First-principles data

[HSE] Si on Hf's site near the interface of amorphous HfO2 on amorphous SiO2, 0.3 Å into the amorphous HfO2 from interface 2, at a site bonded to 7 O (remark: one site in one model; this method missed its lab check): 17O isotropic hyperfine interaction at the main spin-bearing atom, charge state +1 = -41.4 MHz
[HSE] substitutional Ga on an Hf site near the amorphous HfO₂/amorphous In₃GaZn₂O₈ interface, 0.7 Å into the amorphous HfO2 from interface 2, at a site bonded to 8 O (remark: one site in one model; this method missed its lab check): 17O isotropic hyperfine interaction at the main spin-bearing atom, charge state 0 = -50.3 MHz
[HSE] interstitial O near the a-Al₂O₃/a-In₃GaZn₂O₈ interface, 2.7 Å into the amorphous In3GaZn2O8 from interface 1, bonded to 1 In + 1 O + 1 Zn at charge +1, bonded to 2 Ga + 1 In at charge -2 (remark: one site in one model; this method missed its lab check): 17O isotropic hyperfine interaction at the main spin-bearing atom, charge state -1 = -47.7 MHz
[HSE] interstitial O near the a-ZrO₂/a-Al₂O₃ interface, 1.2 Å into the amorphous Al2O3 from interface 2, bonded to 1 Al + 1 O + 1 Zr at charge 0, bonded to 2 Al + 1 Zr at charge -2 (remark: one site in one model; this method missed its lab check): 17O isotropic hyperfine interaction at the main spin-bearing atom, charge state -1 = -69.5 MHz
[HSE] interstitial O near the Al₂O₃/Al₀.₂₅Ga₀.₇₅N(0001) interface, 3.8 Å into the amorphous Al2O3 from interface 1, the Ga face, (0001), of Al0.25Ga0.75N against Al2O3, bonded to 2 Al + 1 O at charge 0, bonded to 3 Al at charge -2 (remark: one site in one model; this method missed its lab check): 17O isotropic hyperfine interaction at the main spin-bearing atom, charge state -1 = -59.6 MHz
[HSE] Si dangling bond (backed by three O) with added O near the interface of SiO2 on Si(110), 4.3 Å into the amorphous SiO2 from interface 2 (remark: one site in one model; this method missed its lab check): 17O isotropic hyperfine interaction at the main spin-bearing atom, charge state 0 = -36.3 MHz